Cd2Mg3S3Se2 (R3m); PBEsol; CBM effective mass: 0.18 mₑ
orthorhombic KLaZr₂O₆ (Pmma), +1.5% biaxial strain in the (001) plane; TPSS; CBM effective mass: 0.69 mₑ
monoclinic ordered Ga₀.₈Al₀.₂P₀.₂As₀.₈ (Cm), +2.25% biaxial strain in the (001) plane, other dimensions held; PBEsol; CBM effective mass: 0.04 mₑ
monoclinic MgCdZn₄O₆ (P2/m), +1.6% biaxial strain in the (001) plane; mBJ; CBM effective mass: 0.30 mₑ
tetragonal Sr₂ZrSnO₆ (I4/m); PBE; CBM effective mass: 0.49 mₑ
cubic KLaHfTiO₆ (F4̄3m); PBEsol; CBM effective mass: 0.60 mₑ
orthorhombic Sr₂OI₂ (Cmmm); LDA (VWN); CBM effective mass: 0.65 mₑ
tetragonal Cd₂CrMoO₈ (I4̄m2); r²SCAN (remark: doubtful); CBM effective mass: 4.08 mₑ